DFT results

transition-state theory on rev-vdW-DF2//r2SCAN+rVV10 (no better than guessing on published processes) run on TiN(111) bearing a full monolayer of O on the next N sites, one third of them capped with H, vs. amorphous SiO2 at 4.1 OH/nm², initial uptake of HfI4 with no inhibitor, precursor partial pressure 10 Pa (remark: this method missed its lab check on sticking probabilities; first steps on ideal surfaces, not a film's selectivity; one patch of a glass that a learned potential made; the reference surface relaxed to a lower form; the slab has a lower form; this approach missed its lab check on selectivity) finished: log10 of the uptake rate on oxidised TiN over that on SiO2 (150 °C) = 0.0, log10 of the uptake rate on oxidised TiN over that on SiO2 (250 °C) = -0.3, log10 of the uptake rate on oxidised TiN over that on SiO2 (350 °C) = -0.8